Computed values

compound & symmetry & method & result \\
\hline
KFeB$_4$O$_6$F$_3$ & P2$_1$/c & r2SCAN+U & maximum sphere-projected spin moment 3.50 μ_B; stabilization energy of the best altermagnetic state over the best competing magnetic state -0.3 meV per magnetic atom \\
TlAgB$_2$Br$_8$ & R-3 & HSE06 hybrid DFT & theoretical band-gap energy 4.61 eV \\
yttrium iridium platinum silicide (Y$_2$IrPt$_3$Si$_4$) & P-4m2 & r2SCAN meta-GGA & average QTAIM charge of Y 1.80 e; average QTAIM charge of Ir -1.38 e; average QTAIM charge of Pt -2.07 e; average QTAIM charge of Si 0.99 e \\
PdAu3F9 & Cc & HSE06 hybrid DFT & theoretical direct gap E$_g$^dir 0.62 eV; theoretical E$_g$ (with SOC) 0.24 eV; theoretical min. direct gap (incl. SOC) 0.56 eV \\